Computed values

[r2SCAN+rVV10] thallium samarium tin bromide TlSmSnBr₆ in P312: electron effective mass mn* (density of states) = 7.5 m_0, conduction band effective density of states Nc at 300 K = 5.1e+20 cm⁻³, energy difference between the first and second conduction bands = 0.01 eV, hole mass = 2.1 m_0, valence band DOS mass = 2.1 m_0, Nv at 300 K = 7.6e+19 cm⁻³
[DFT (r2SCAN)] Na₄H₂O in Pbam: electron effective mass mn* (density of states) = 0.56 m_0, conduction band effective density of states Nc at 300 K = 1.1e+19 cm⁻³, energy difference between the first and second conduction bands = 0.87 eV, hole mass = 3.1 m_0, valence band DOS mass = 15 m_0, Nv at 300 K = 1.5e+21 cm⁻³
[r2SCAN+rVV10] U₂S₃I₂ in C2/m: electron effective mass mn* (density of states) = 4.7 m_0, conduction band effective density of states Nc at 300 K = 2.5e+20 cm⁻³, gap to the next-higher conduction band in the same spin channel = 0.06 eV, ΔE from CBM to opposite-spin CBM = 0.57 eV, hole mass = 1.7 m_0, valence band DOS mass = 1.7 m_0
[r2SCAN+U] NiInTeO6 in P42nm: electron effective mass mn* (density of states) = 5.9 m_0, conduction band effective density of states Nc at 300 K = 3.6e+20 cm⁻³, gap to the next-higher conduction band in the same spin channel = 0.00 eV, hole mass = 2.0 m_0, valence band DOS mass = 1.9 m_0, Nv at 300 K = 6.7e+19 cm⁻³